monoclinic Cu5Si2S7 (No. 9) was studied in r2SCAN, where its stiffness coefficient c46 equals -1.1 GPa.

Within r2SCAN, PdAu6Al2 (C2/m) is found to have a stiffness coefficient c46 of -3.9 GPa.

orthorhombic NaNpO5C (No. 31) was studied in r2SCAN, where its stiffness coefficient c44 equals 12.7 GPa, its stiffness coefficient c55 equals 6.0 GPa and its stiffness coefficient c66 equals 43.1 GPa.

GdPd2Ga (Pnma) was studied in r2SCAN, where its stiffness coefficient c11 equals 136 GPa, its stiffness coefficient c12 equals 110 GPa, its stiffness coefficient c13 equals 91.6 GPa, its stiffness coefficient c22 equals 190 GPa, its stiffness coefficient c23 equals 88.1 GPa and its stiffness coefficient c33 equals 147 GPa.

orthorhombic ZrSc2P (No. 63) was studied in r2SCAN, where its stiffness coefficient c11 equals 175 GPa, its stiffness coefficient c12 equals 60.6 GPa, its stiffness coefficient c13 equals 64.0 GPa, its stiffness coefficient c22 equals 154 GPa, its stiffness coefficient c23 equals 47.1 GPa and its stiffness coefficient c33 equals 194 GPa.

Within r2SCAN+rVV10, monoclinic HfCrSe4 (No. 10) is found to have a stiffness coefficient c46 of -4.7 GPa.

monoclinic NiTeSe (No. 8) was studied in r2SCAN+rVV10 (remark: elastically unstable), where its stiffness coefficient c44 equals -2.8 GPa, its stiffness coefficient c55 equals 3.9 GPa, its stiffness coefficient c66 equals 33.2 GPa, its stiffness coefficient c15 equals -0.1 GPa, its stiffness coefficient c25 equals 6.3 GPa and its stiffness coefficient c35 equals 2.2 GPa.

Within r2SCAN, monoclinic NbTa2TiC4 (No. 10) is found to have a stiffness coefficient c11 of 599 GPa, a stiffness coefficient c12 of 153 GPa, a stiffness coefficient c13 of 181 GPa, a stiffness coefficient c22 of 605 GPa, a stiffness coefficient c23 of 180 GPa and a stiffness coefficient c33 of 575 GPa.

Within r2SCAN, Sr2CoN2 (I4/mmm) is found to have a stiffness coefficient c11 of 120 GPa, a stiffness coefficient c12 of 46.1 GPa, a stiffness coefficient c13 of 44.7 GPa, a stiffness coefficient c33 of 183 GPa, a stiffness coefficient c44 of 32.8 GPa and a stiffness coefficient c66 of 54.5 GPa.

Within r2SCAN, Tb6Ni2Sn (Immm) is found to have a stiffness coefficient c44 of 23.9 GPa, a stiffness coefficient c55 of 22.9 GPa and a stiffness coefficient c66 of 22.5 GPa.

Within r2SCAN, alpha-PbO2-type TiO2 is found to have a stiffness coefficient c44 of 92.3 GPa, a stiffness coefficient c55 of 131 GPa and a stiffness coefficient c66 of 71.9 GPa.

PdS2O6F2 (P-3) was studied in r2SCAN+rVV10, where its stiffness coefficient c11 equals 51.8 GPa, its stiffness coefficient c12 equals 10.4 GPa, its stiffness coefficient c13 equals 14.7 GPa, its stiffness coefficient c33 equals 31.9 GPa, its stiffness coefficient c44 equals 16.1 GPa and its stiffness coefficient c14 equals -8.1 GPa.